First-principles data

transition-state theory on r²SCAN+rVV10 with RPBE's prefactor run on single manganese adatom at an A-type step, with its square microfacet, on Ni(111) (remark: this method missed its lab check on barriers; only a scale, as the barrier is under 3 kT) finished: rate constant k(25 °C) per path for terrace hops = 3.4e+11 s⁻¹, rate constant k(100 °C) per path for terrace hops = 4.7e+11 s⁻¹, rate constant k(250 °C) per path for terrace hops = 6.9e+11 s⁻¹, rate constant k(400 °C) per path for terrace hops = 8.5e+11 s⁻¹
transition-state theory on PBEsol run on a single Au adatom at a B step (with a triangular microfacet) of Pt(111) (remark: the same calculation in r2SCAN+rVV10 missed its lab check on barriers) finished: rate constant k(25 °C) per path for terrace hops = 2.3e+09 s⁻¹, rate constant k(100 °C) per path for terrace hops = 8.2e+09 s⁻¹, rate constant k(250 °C) per path for terrace hops = 3.5e+10 s⁻¹
transition-state theory on r²SCAN+rVV10 run on Fe/Ag(100), single adatom at a close-packed step (remark: this method missed its lab check on barriers; the adatom is metastable, as it's lower once it enters or rearranges the surface) finished: rate constant k(25 °C) per path for terrace hops = 400 s⁻¹, rate constant k(100 °C) per path for terrace hops = 40000 s⁻¹, rate constant k(250 °C) per path for terrace hops = 7.8e+06 s⁻¹, rate constant k(400 °C) per path for terrace hops = 1.4e+08 s⁻¹
transition-state theory on r²SCAN+rVV10 run on Cr/Ir(100), single adatom at a close-packed step (remark: this method missed its lab check on barriers) finished: rate constant k(25 °C) per path for terrace hops = 0.23 s⁻¹, rate constant k(100 °C) per path for terrace hops = 110 s⁻¹, rate constant k(250 °C) per path for terrace hops = 120000 s⁻¹, rate constant k(400 °C) per path for terrace hops = 5.8e+06 s⁻¹
transition-state theory on r²SCAN+rVV10 run on Mn/Au(100), single adatom at a close-packed step (remark: this method missed its lab check on barriers) finished: rate constant k(25 °C) per path for terrace hops = 0.18 s⁻¹, rate constant k(100 °C) per path for terrace hops = 87 s⁻¹, rate constant k(250 °C) per path for terrace hops = 100000 s⁻¹, rate constant k(400 °C) per path for terrace hops = 5.1e+06 s⁻¹
transition-state theory on PBEsol with r²SCAN+rVV10's prefactor run on one Cu adatom at the triangular-microfaceted B step of the Re(0001) surface (remark: the same calculation in r2SCAN+rVV10 missed its lab check on barriers) finished: rate constant k(25 °C) per path for terrace hops = 2.7e+09 s⁻¹, rate constant k(100 °C) per path for terrace hops = 1.1e+10 s⁻¹, rate constant k(250 °C) per path for terrace hops = 4.9e+10 s⁻¹
transition-state theory on RPBE with PBEsol's prefactor run on Ta/V(110), single adatom at a close-packed step (remark: the same calculation in r2SCAN+rVV10 missed its lab check on barriers; the adatom is metastable, as it's lower once it enters or rearranges the surface) finished: rate constant k(25 °C) per path for terrace hops = 2.7e+08 s⁻¹, rate constant k(100 °C) per path for terrace hops = 1.5e+09 s⁻¹, rate constant k(250 °C) per path for terrace hops = 1.1e+10 s⁻¹, rate constant k(400 °C) per path for terrace hops = 3.2e+10 s⁻¹
transition-state theory on PBEsol with r²SCAN+rVV10's prefactor run on a single Ti adatom at an A step (with a square microfacet) of Al(111) (remark: the same calculation in r2SCAN+rVV10 missed its lab check on barriers; the adatom is metastable, as it's lower once it enters or rearranges the surface) finished: rate constant k(25 °C) per path for terrace hops = 4.5e+10 s⁻¹, rate constant k(100 °C) per path for terrace hops = 1.1e+11 s⁻¹
transition-state theory on RPBE with PBEsol's prefactor run on single bismuth adatom at an A-type step, with its square microfacet, on Rh(111) (remark: the same calculation in r2SCAN+rVV10 missed its lab check on barriers) finished: rate constant k(25 °C) per path for terrace hops = 2e+09 s⁻¹, rate constant k(100 °C) per path for terrace hops = 7.5e+09 s⁻¹, rate constant k(250 °C) per path for terrace hops = 3.3e+10 s⁻¹
transition-state theory on RPBE with r²SCAN+rVV10's prefactor run on single silver adatom at an A-type step, with its square microfacet, on Cu(111) (remark: the same calculation in r2SCAN+rVV10 missed its lab check on barriers; only a scale, as the barrier is under 3 kT) finished: rate constant k(25 °C) per path for terrace hops = 2.4e+11 s⁻¹, rate constant k(100 °C) per path for terrace hops = 3.4e+11 s⁻¹, rate constant k(250 °C) per path for terrace hops = 4.9e+11 s⁻¹, rate constant k(400 °C) per path for terrace hops = 5.9e+11 s⁻¹
transition-state theory on r²SCAN+rVV10 with PBEsol's prefactor run on single platinum adatom at an A-type step, with its square microfacet, on Zr(0001) (remark: this method missed its lab check on barriers; the slab's magnetism may be an artefact) finished: rate constant k(25 °C) per path for terrace hops = 1.3e+06 s⁻¹, rate constant k(100 °C) per path for terrace hops = 2.4e+07 s⁻¹, rate constant k(250 °C) per path for terrace hops = 6.3e+08 s⁻¹, rate constant k(400 °C) per path for terrace hops = 3.9e+09 s⁻¹
transition-state theory on PBEsol run on single manganese adatom at an A-type step, with its square microfacet, on Ru(0001) (remark: the same calculation in r2SCAN+rVV10 missed its lab check on barriers) finished: rate constant k(25 °C) per path for terrace hops = 1.8e+09 s⁻¹, rate constant k(100 °C) per path for terrace hops = 7.5e+09 s⁻¹, rate constant k(250 °C) per path for terrace hops = 4e+10 s⁻¹, rate constant k(400 °C) per path for terrace hops = 9.9e+10 s⁻¹